First-principles data

Tl2VO3 [Cmc2_1] by r2SCAN+U -> density 7.33 g/cm³, energy above competing phases 106 meV/atom
LaMo2Si2C [P4/mmm] by r2SCAN -> density 6.74 g/cm³, energy above competing phases -41 meV/atom, cohesive energy 5.87 eV/atom, states at Fermi level 0.46 per eV per atom
Zr4ZnC2 [Cmcm] by r2SCAN -> density 6.56 g/cm³, energy above competing phases 33 meV/atom, cohesive energy 6.33 eV/atom, states at Fermi level 0.46 per eV per atom
CoRh2O4 [Fd-3m] by r2SCAN -> density 7.11 g/cm³, energy above competing phases 14 meV/atom, cohesive energy 4.86 eV/atom
La3Au4Al4 [Immm] by r2SCAN -> density 9.10 g/cm³, energy above competing phases 27 meV/atom, cohesive energy 4.41 eV/atom, states at Fermi level 0.66 per eV per atom
MgGeAs2 [I-42d] by r2SCAN -> density 4.16 g/cm³, energy above competing phases 8 meV/atom, cohesive energy 3.19 eV/atom
Ti16Sn3RuO40 [P1] by r2SCAN -> density 4.82 g/cm³, energy above competing phases 32 meV/atom, cohesive energy 6.38 eV/atom
Sc3GeSe2 [Immm] by r2SCAN+rVV10 -> density 4.95 g/cm³, energy above competing phases -19 meV/atom, cohesive energy 5.31 eV/atom, states at Fermi level 0.31 per eV per atom
Ba3Bi2Te2S4 [R-3m] by r2SCAN+rVV10 -> density 5.67 g/cm³, energy above competing phases 29 meV/atom, cohesive energy 4.11 eV/atom
disilver sulfide [Cmcm] by r2SCAN -> density 6.73 g/cm³, energy above competing phases -46 meV/atom, cohesive energy 3.01 eV/atom [experiment: Ag2S (P21/c): density 7.23 g/cm³ (298 K), cohesive energy 3.03 eV per atom (heats of formation)]
CuSn2 [Fm-3m] by r2SCAN+rVV10 -> density 7.65 g/cm³, energy above competing phases 73 meV/atom, cohesive energy 3.62 eV/atom, states at Fermi level 0.35 per eV per atom
HgGa4Sb4Te [I-4] by r2SCAN+rVV10 -> density 6.11 g/cm³, cohesive energy 2.80 eV/atom